DFT results

* D022 VNi₃, under uniaxial strain of +1% in the [001] direction: WC DOS within ~0.2 eV of EF 0.673 states/eV per atom, mean magnitude of the group velocity on the Fermi surface 2.728 10⁵ m/s